Simulation summary

Q: What does GGA-PBEsol give for hexagonal Ba$_5$Zn$_6$ (space group P-6m2)?
A: The lowest optical phonon at the zone centre (negative if imaginary) is 40.44 cm⁻¹.

Task: estimate the SevenNet-0 (machine-learned potential) result for cubic Sc$_2$GeSe$_4$ (space group Fd-3m).
Answer: lowest optical phonon at the zone centre (negative if imaginary) 42.28 cm⁻¹

Q: What does EAM (force field) give for rhombohedral Co$_2$Cu$_5$ (space group R-3m)?
A: The lowest optical phonon at the zone centre (negative if imaginary) is 47.66 cm⁻¹.

Task: estimate the MACE-MPA-0 (machine-learned potential) result for orthorhombic RuCuAl$_2$ (space group Imm2).
Answer: lowest optical phonon at the zone centre (negative if imaginary) 131.4 cm⁻¹